According to DFT-r2SCAN, Ge solute in zirconium monocarbide (ZrC) in Fm-3m (Δμ_i ≤ 0 and vacancy E_f ≥ 0 as the only bounds on the rich limits, no limits from other compounds) (remark: this method missed its lab check) has an activation energy for C-vacancy-mediated diffusion at equilibrium under Zr-rich conditions, referenced to the most stable site of 2.92 eV and a Q (V_C mechanism, equilibrium, C-rich, from the most stable site) of 4.07 eV.